CuAl [P3m1] / DFT (PBEsol) / ρλ perpendicular to the c-axis 10.47 10⁻¹⁶ Ω m² / ρ_0λ along c 10.16 10⁻¹⁶ Ω m²